With PBEsol, we obtain for orthorhombic Ge1 O4 Ti1 (Cmmm, No. 65) (uniaxial [001] strain of +1.5%) a ΔE vs. the undeformed cell of 2.686 meV/atom and a tension-positive uniaxial stress of 5.896 GPa.
Calculations on rhombohedral ordered GeSe0.5Te0.5 (R3m, No. 160) (+3% (0001) biaxial strain) with r²SCAN+rVV10 yield a ΔE vs. the undeformed cell of 12.17 meV/atom and an average in-plane stress (tensile positive) of 2.407 GPa.
With LDA, we obtain for CaNiF6 (R-3) (+4.5% uniaxial strain along [1-100]) a ΔE vs. the undeformed cell of 1.702 meV/atom and a tension-positive uniaxial stress of 0.940 GPa.
With r2SCAN, we obtain for Sn3GeSi6 (R3m) (+1.12% shear strain between [0001] and [11-20]) a ΔE vs. the undeformed cell of 0.416 meV/atom and a shear stress τ of 0.487 GPa.